Calculated properties

crystal & space group & theory & C$_{abs}$/V of a small sphere in water (400–700 nm) [μm²/μm³] & C$_{abs}$/V of a small sphere in water (700–1350 nm) [μm²/μm³] \\
\hline
Mg3Zn2In & P4/mmm & r2SCAN meta-GGA & 7.6 & 1.1 \\
Cu6Zn5Ge & P2/m & r2SCAN meta-GGA & 17 & 2.6 \\